Calculated properties

Calculations on Mo8Cr (I4/mmm) (-2% biaxial strain in the (001) plane) with GGA-PBEsol yield a DOS near E_F (about ±0.2 eV) of 0.646 states/eV per atom, an E(ε) − E(0) of 22.18 meV/atom and a mean in-plane normal stress in the tension-positive convention of -12.01 GPa.
With TPSS, we obtain for barium molybdenum oxide (Ba₂MoO₅) (I4mm) an electron effective mass m* of 3.31 m₀.
With GGA-PBEsol, we obtain for yttrium iron ruthenium germanide (Y₂Fe₃RuGe₄) (C222) a ρ of 7.662 g/cm³, an average nearest-neighbor distance of 2.465 angstrom, a cell length a of 5.676 angstrom, a lattice parameter b of 9.901 angstrom, a c of 5.684 angstrom and an average Ru-site bond length (4 nearest neighbors) of 2.390 angstrom.
Calculations on magnesium mercury sulfide (MgHg₂S₃) (Cm) with r²SCAN yield a directional harmonic mean hole mass ⟨1/m_h*⟩⁻¹ of 0.289 m₀ and a relative energy vs. Imm2 ordering of 1.815 meV/atom.
Calculations on Ru2Co3Rh (Pmm2) with GGA-PBEsol yield an E_form of 0.12 eV/atom.
With PET-OMat-S (machine-learned potential), we obtain for barium palladium sulfide (BaPd₂S₄) (P2₁/m) (under biaxial strain of +0.8% in the (001) plane) an E(ε) − E(0) of 0.688 meV/atom and a mean in-plane normal stress in the tension-positive convention of 0.588 GPa.
With MS1, we obtain for intermetallic AgCu₃Ga₃ (I4mm) (remark: doubtful: it includes the strain energy of another functional's geometry) an E_form of -0.06 eV/atom.
With GGA-PBEsol, we obtain for LiFeBr₂I₂ (C2) (under biaxial strain of -0.75% in the (001) plane) a calculated band gap of 0.77 eV.